Calculated properties

Crystal  Symmetry  System  Method  Remark  Result
zincblende GaAs  F-43m, no. 216  oxygen interstitial, lowest-energy configuration for each charge state  HSE06  -  ε(0/-2) − E_VBM at ΔV/V = -1.5% (hydrostatic) 1.247 eV; defect level (0/-2) above E_v with -2% biaxial strain in the (001) plane, in the energetically preferred orientation 1.162 eV; defect level E(0/-2) − E_v in the most stable orientation, uniaxially stressed along [110] to -1% strain 1.218 eV
rutile GeO2  P42/mnm  Ni on Ge's site, in its lowest form at each charge  HSE06  the supercell may bias an open shell's anisotropy; not checked against measurements  ε(0/-1) − E_VBM at ΔV/V = -1.5% (hydrostatic) 1.298 eV; ε(0/-1) − E_VBM at ΔV/V = +1.5% (hydrostatic) 1.087 eV; ε(0/-1) − E_VBM at -2% biaxial (001) strain 1.483 eV; ε(0/-1) − E_VBM at +2% biaxial (001) strain 0.934 eV; (0/-1) charge transition level above the VBM at -1% strain under uniaxial stress along [100] 1.235 eV; (0/-1) charge transition level above the VBM at +1% strain under uniaxial stress along [100] 1.159 eV
ZB InP  -  substitutional germanium impurity at the phosphorus site, lowest-energy configuration for each charge state  HSE06  -  ε(0/-1) − E_VBM at ΔV/V = -1.5% (hydrostatic) 0.254 eV; ε(0/-1) − E_VBM at ΔV/V = +1.5% (hydrostatic) 0.265 eV; defect level (0/-1) above E_v with -2% biaxial strain in the (001) plane, in the energetically preferred orientation 0.242 eV; defect level (0/-1) above E_v with +2% biaxial strain in the (001) plane, in the energetically preferred orientation 0.202 eV; defect level E(0/-1) − E_v in the most stable orientation, uniaxially stressed along [110] to -1% strain 0.246 eV; defect level E(0/-1) − E_v in the most stable orientation, uniaxially stressed along [110] to +1% strain 0.246 eV
wurtzite AlN  P63mc, no. 186  substitutional cadmium impurity at the aluminum site, lowest-energy configuration for each charge state  HSE06  not checked against measurements  ε(+1/0) − E_VBM at ΔV/V = -1.5% (hydrostatic) 0.359 eV; ε(+1/0) − E_VBM at ΔV/V = +1.5% (hydrostatic) 0.370 eV; ε(+1/0) − E_VBM at -2% biaxial (001) strain 0.600 eV; ε(+1/0) − E_VBM at +2% biaxial (001) strain 0.151 eV; defect level E(+1/0) − E_v in the most stable orientation, uniaxially stressed along [100] to -1% strain 0.445 eV; defect level E(+1/0) − E_v in the most stable orientation, uniaxially stressed along [100] to +1% strain 0.361 eV
bixbyite In2O3  Ia-3  interstitial O, in its lowest form at each charge  HSE06  the supercell may bias an open shell's anisotropy; not checked against measurements  ε(+2/+1) − E_VBM at ΔV/V = -1.5% (hydrostatic) 0.632 eV; ε(+2/+1) − E_VBM at ΔV/V = +1.5% (hydrostatic) 0.687 eV; defect level (+2/+1) above E_v with -2% biaxial strain in the (001) plane, in the energetically preferred orientation 0.664 eV; defect level (+2/+1) above E_v with +2% biaxial strain in the (001) plane, in the energetically preferred orientation 0.780 eV; defect level E(+2/+1) − E_v in the most stable orientation, uniaxially stressed along [110] to -1% strain 0.670 eV; defect level E(+2/+1) − E_v in the most stable orientation, uniaxially stressed along [110] to +1% strain 0.662 eV
alpha-Ge  -  substitutional tungsten dopant, lowest-energy configuration for each charge state  HSE06  the spin is unsure  ε(0/-1) − E_VBM at ΔV/V = -1.5% (hydrostatic) 0.715 eV; defect level (0/-1) above E_v with -2% biaxial strain in the (001) plane, in the energetically preferred orientation 0.576 eV
wurtzite GaN  P63mc, no. 186  substitutional germanium impurity at the nitrogen site, lowest-energy configuration for each charge state  HSE06  not checked against measurements  ε(0/-1) − E_VBM at ΔV/V = -1.5% (hydrostatic) 1.926 eV; ε(0/-1) − E_VBM at ΔV/V = +1.5% (hydrostatic) 1.877 eV; ε(0/-1) − E_VBM at -2% biaxial (001) strain 1.982 eV; ε(0/-1) − E_VBM at +2% biaxial (001) strain 1.835 eV; defect level E(0/-1) − E_v in the most stable orientation, uniaxially stressed along [100] to -1% strain 1.932 eV; defect level E(0/-1) − E_v in the most stable orientation, uniaxially stressed along [100] to +1% strain 1.895 eV
anatase TiO2  -  aluminum-nitrogen pair (Al_Ti–N_O), lowest-energy configuration for each charge state  HSE06  the supercell may bias an open shell's anisotropy; not checked against measurements  ε(+4/+1) − E_VBM at ΔV/V = -1.5% (hydrostatic) 2.225 eV; ε(+4/+1) − E_VBM at -2% biaxial (001) strain 2.241 eV; defect level E(+4/+1) − E_v in the most stable orientation, uniaxially stressed along [100] to -1% strain 2.272 eV
4H-SiC  P63mc, no. 186  phosphorus-vacancy pair (P_C–V_C), lowest-energy configuration for each charge state  HSE06  its two charges lie on unlike sites or axes; not checked against measurements  ε(+1/-1) − E_VBM at ΔV/V = -1.5% (hydrostatic) 2.307 eV; ε(+1/-1) − E_VBM at ΔV/V = +1.5% (hydrostatic) 2.280 eV; ε(+1/-1) − E_VBM at -2% biaxial (001) strain 2.188 eV; ε(+1/-1) − E_VBM at +2% biaxial (001) strain 2.253 eV; defect level E(+1/-1) − E_v in the most stable orientation, uniaxially stressed along [100] to -1% strain 2.238 eV; defect level E(+1/-1) − E_v in the most stable orientation, uniaxially stressed along [100] to +1% strain 2.231 eV
hexagonal La2O3  -  substitutional iron impurity at the lanthanum site, lowest-energy configuration for each charge state  HSE06  the supercell may bias an open shell's anisotropy; not checked against measurements  ε(+1/0) − E_VBM at ΔV/V = -1.5% (hydrostatic) 0.673 eV; ε(+1/0) − E_VBM at ΔV/V = +1.5% (hydrostatic) 0.691 eV; ε(+1/0) − E_VBM at +2% biaxial (001) strain 0.664 eV; defect level E(+1/0) − E_v in the most stable orientation, uniaxially stressed along [100] to -1% strain 0.658 eV; defect level E(+1/0) − E_v in the most stable orientation, uniaxially stressed along [100] to +1% strain 0.703 eV
C  Fd-3m, no. 227  substitutional ruthenium dopant, lowest-energy configuration for each charge state  HSE06  -  ε(+1/0) − E_VBM at ΔV/V = -1.5% (hydrostatic) 0.067 eV; ε(+1/0) − E_VBM at ΔV/V = +1.5% (hydrostatic) 0.081 eV; defect level (+1/0) above E_v with -2% biaxial strain in the (001) plane, in the energetically preferred orientation 0.091 eV; defect level E(+1/0) − E_v in the most stable orientation, uniaxially stressed along [110] to -1% strain 0.065 eV; defect level E(+1/0) − E_v in the most stable orientation, uniaxially stressed along [110] to +1% strain 0.032 eV
Si2N2O  Cmc21, no. 36  substitutional chromium impurity at the silicon site, lowest-energy configuration for each charge state  HSE06  the supercell may bias an open shell's anisotropy; not checked against measurements  ε(-1/-2) − E_VBM at ΔV/V = -1.5% (hydrostatic) 5.130 eV; ε(-1/-2) − E_VBM at ΔV/V = +1.5% (hydrostatic) 4.996 eV; ε(-1/-2) − E_VBM at -2% biaxial (001) strain 5.241 eV; ε(-1/-2) − E_VBM at +2% biaxial (001) strain 4.900 eV; (-1/-2) charge transition level above the VBM at -1% strain under uniaxial stress along [100] 5.093 eV; (-1/-2) charge transition level above the VBM at +1% strain under uniaxial stress along [100] 5.029 eV
diamond cubic Si  -  hydrogen-oxygen pair (H_i–O_i), lowest-energy configuration for each charge state  HSE06  -  ε(+1/-1) − E_VBM at ΔV/V = -1.5% (hydrostatic) 0.675 eV; ε(+1/-1) − E_VBM at ΔV/V = +1.5% (hydrostatic) 0.722 eV; defect level (+1/-1) above E_v with -2% biaxial strain in the (001) plane, in the energetically preferred orientation 0.570 eV; defect level (+1/-1) above E_v with +2% biaxial strain in the (001) plane, in the energetically preferred orientation 0.575 eV; defect level E(+1/-1) − E_v in the most stable orientation, uniaxially stressed along [110] to -1% strain 0.621 eV; defect level E(+1/-1) − E_v in the most stable orientation, uniaxially stressed along [110] to +1% strain 0.673 eV
rutile SnO2  P42/mnm, no. 136  vacancy-hydrogen pair (V_Sn–H_i), lowest-energy configuration for each charge state  HSE06  the supercell may bias an open shell's anisotropy; not checked against measurements  ε(-2/-3) − E_VBM at ΔV/V = -1.5% (hydrostatic) 2.160 eV; ε(-2/-3) − E_VBM at ΔV/V = +1.5% (hydrostatic) 2.117 eV; ε(-2/-3) − E_VBM at -2% biaxial (001) strain 2.153 eV; ε(-2/-3) − E_VBM at +2% biaxial (001) strain 2.136 eV; defect level E(-2/-3) − E_v in the most stable orientation, uniaxially stressed along [100] to -1% strain 2.153 eV; defect level E(-2/-3) − E_v in the most stable orientation, uniaxially stressed along [100] to +1% strain 2.150 eV
β-Si3N4  P63/m, no. 176  silicon antisite on the nitrogen site, lowest-energy configuration for each charge state  HSE06  the supercell may bias an open shell's anisotropy; not checked against measurements  ε(+2/+1) − E_VBM at ΔV/V = -1.5% (hydrostatic) 0.239 eV; ε(+2/+1) − E_VBM at ΔV/V = +1.5% (hydrostatic) 0.205 eV; ε(+2/+1) − E_VBM at -2% biaxial (001) strain 0.305 eV; ε(+2/+1) − E_VBM at +2% biaxial (001) strain 0.153 eV; defect level E(+2/+1) − E_v in the most stable orientation, uniaxially stressed along [100] to -1% strain 0.279 eV; defect level E(+2/+1) − E_v in the most stable orientation, uniaxially stressed along [100] to +1% strain 0.258 eV
α-quartz SiO2  -  oxygen-oxygen pair (O_i–O_i), lowest-energy configuration for each charge state  HSE06  the supercell may bias an open shell's anisotropy; not checked against measurements  ε(-1/-2) − E_VBM at ΔV/V = -1.5% (hydrostatic) 5.214 eV; ε(-1/-2) − E_VBM at ΔV/V = +1.5% (hydrostatic) 5.241 eV; ε(-1/-2) − E_VBM at -2% biaxial (001) strain 5.191 eV; ε(-1/-2) − E_VBM at +2% biaxial (001) strain 5.232 eV; defect level E(-1/-2) − E_v in the most stable orientation, uniaxially stressed along [100] to -1% strain 5.213 eV; defect level E(-1/-2) − E_v in the most stable orientation, uniaxially stressed along [100] to +1% strain 5.218 eV
zinc-blende AlAs  F-43m  interstitial H, in its lowest form at each charge  HSE06  not checked against measurements  ε(+1/-1) − E_VBM at ΔV/V = -1.5% (hydrostatic) 1.003 eV; ε(+1/-1) − E_VBM at ΔV/V = +1.5% (hydrostatic) 1.078 eV; defect level (+1/-1) above E_v with +2% biaxial strain in the (001) plane, in the energetically preferred orientation 0.966 eV; defect level E(+1/-1) − E_v in the most stable orientation, uniaxially stressed along [110] to -1% strain 0.959 eV; defect level E(+1/-1) − E_v in the most stable orientation, uniaxially stressed along [110] to +1% strain 1.023 eV
ZnGaInO4  P2/m, no. 10  fluorine interstitial, ordered cation distribution, stable (not metastable) configuration for each charge state  HSE06  the supercell may bias an open shell's anisotropy; not checked against measurements  ε(0/-1) − E_VBM at ΔV/V = -1.5% (hydrostatic) 0.879 eV; ε(0/-1) − E_VBM at ΔV/V = +1.5% (hydrostatic) 1.013 eV; ε(0/-1) − E_VBM at -2% biaxial (001) strain 0.968 eV; ε(0/-1) − E_VBM at +2% biaxial (001) strain 0.864 eV; (0/-1) charge transition level above the VBM at -1% strain under uniaxial stress along [100] 0.948 eV; (0/-1) charge transition level above the VBM at +1% strain under uniaxial stress along [100] 0.948 eV
c-BN  -  substitutional zinc impurity at the boron site, lowest-energy configuration for each charge state  HSE06  not checked against measurements  ε(+1/0) − E_VBM at ΔV/V = -1.5% (hydrostatic) 0.078 eV; ε(+1/0) − E_VBM at ΔV/V = +1.5% (hydrostatic) 0.075 eV; defect level (+1/0) above E_v with -2% biaxial strain in the (001) plane, in the energetically preferred orientation 0.049 eV; defect level E(+1/0) − E_v in the most stable orientation, uniaxially stressed along [110] to -1% strain 0.014 eV; defect level E(+1/0) − E_v in the most stable orientation, uniaxially stressed along [110] to +1% strain 0.058 eV
monoclinic HfO2  P21/c, no. 14  tungsten-vacancy pair (W_Hf–V_O), lowest-energy configuration for each charge state  HSE06  the supercell may bias an open shell's anisotropy; its two charges lie on unlike sites or axes; not checked against measurements  ε(0/-1) − E_VBM at ΔV/V = -1.5% (hydrostatic) 4.729 eV; ε(0/-1) − E_VBM at ΔV/V = +1.5% (hydrostatic) 4.578 eV; ε(0/-1) − E_VBM at -2% biaxial (001) strain 4.838 eV; ε(0/-1) − E_VBM at +2% biaxial (001) strain 4.546 eV; (0/-1) charge transition level above the VBM at -1% strain under uniaxial stress along [100] 4.720 eV; (0/-1) charge transition level above the VBM at +1% strain under uniaxial stress along [100] 4.571 eV
beta-Ga2O3  C2/m  F on O's site next to a vacancy of O, in its lowest form at each charge  HSE06  the pair may not be bound; its two charges lie on unlike sites or axes; not checked against measurements  ε(+3/+1) − E_VBM at ΔV/V = -1.5% (hydrostatic) 2.217 eV; ε(+3/+1) − E_VBM at ΔV/V = +1.5% (hydrostatic) 2.326 eV; ε(+3/+1) − E_VBM at -2% biaxial (001) strain 2.224 eV; ε(+3/+1) − E_VBM at +2% biaxial (001) strain 2.272 eV; (+3/+1) charge transition level above the VBM at -1% strain under uniaxial stress along [100] 2.316 eV; (+3/+1) charge transition level above the VBM at +1% strain under uniaxial stress along [100] 2.226 eV
periclase (MgO)  -  substitutional lithium impurity at the magnesium site, lowest-energy configuration for each charge state  HSE06  the supercell may bias an open shell's anisotropy; not checked against measurements  ε(+1/0) − E_VBM at ΔV/V = -1.5% (hydrostatic) 0.021 eV; ε(+1/0) − E_VBM at ΔV/V = +1.5% (hydrostatic) 0.057 eV; defect level E(+1/0) − E_v in the most stable orientation, uniaxially stressed along [110] to -1% strain 0.022 eV; defect level E(+1/0) − E_v in the most stable orientation, uniaxially stressed along [110] to +1% strain 0.015 eV
alpha-Al2O3  R-3c  Si on Al's site next to interstitial H, in its lowest form at each charge  HSE06  the pair may not be bound; not checked against measurements  ε(+2/0) − E_VBM at ΔV/V = -1.5% (hydrostatic) 5.108 eV; ε(+2/0) − E_VBM at ΔV/V = +1.5% (hydrostatic) 4.988 eV; ε(+2/0) − E_VBM at -2% biaxial (001) strain 5.283 eV; ε(+2/0) − E_VBM at +2% biaxial (001) strain 4.625 eV; defect level E(+2/0) − E_v in the most stable orientation, uniaxially stressed along [100] to -1% strain 5.065 eV; defect level E(+2/0) − E_v in the most stable orientation, uniaxially stressed along [100] to +1% strain 4.934 eV
cubic Y2O3  Ia-3  interstitial H next to interstitial H, in its lowest form at each charge  HSE06  the pair may not be bound; not checked against measurements  ε(+2/0) − E_VBM at ΔV/V = -1.5% (hydrostatic) 3.155 eV; ε(+2/0) − E_VBM at ΔV/V = +1.5% (hydrostatic) 3.164 eV; defect level (+2/0) above E_v with -2% biaxial strain in the (001) plane, in the energetically preferred orientation 3.118 eV; defect level (+2/0) above E_v with +2% biaxial strain in the (001) plane, in the energetically preferred orientation 3.147 eV; defect level E(+2/0) − E_v in the most stable orientation, uniaxially stressed along [110] to -1% strain 3.150 eV; defect level E(+2/0) − E_v in the most stable orientation, uniaxially stressed along [110] to +1% strain 3.158 eV
cubic ZnTe  -  hydrogen interstitial, lowest-energy configuration for each charge state  HSE06  not checked against measurements  ε(+1/-1) − E_VBM at ΔV/V = -1.5% (hydrostatic) 1.144 eV; ε(+1/-1) − E_VBM at ΔV/V = +1.5% (hydrostatic) 1.208 eV; defect level (+1/-1) above E_v with +2% biaxial strain in the (001) plane, in the energetically preferred orientation 1.120 eV; defect level E(+1/-1) − E_v in the most stable orientation, uniaxially stressed along [110] to -1% strain 1.116 eV; defect level E(+1/-1) − E_v in the most stable orientation, uniaxially stressed along [110] to +1% strain 1.165 eV
monoclinic ZrO2  -  substitutional copper impurity at the zirconium site, lowest-energy configuration for each charge state  HSE06  the supercell may bias an open shell's anisotropy; not checked against measurements  ε(-2/-3) − E_VBM at ΔV/V = -1.5% (hydrostatic) 4.279 eV; ε(-2/-3) − E_VBM at ΔV/V = +1.5% (hydrostatic) 4.075 eV; ε(-2/-3) − E_VBM at -2% biaxial (001) strain 4.372 eV; ε(-2/-3) − E_VBM at +2% biaxial (001) strain 3.950 eV; (-2/-3) charge transition level above the VBM at -1% strain under uniaxial stress along [100] 4.249 eV; (-2/-3) charge transition level above the VBM at +1% strain under uniaxial stress along [100] 4.086 eV